Calculated properties

W on Hf's site near the interface of amorphous HfO2 on monolayer WSe2, 5.9 Å into the amorphous HfO2 from interface 1, at a site bonded to 7 O by HSE06+D3(BJ) (remark: one site in one model; this method missed its lab check) => isotropic 183W hyperfine parameter at the most spin-polarized atom in charge state +1 -146.6 MHz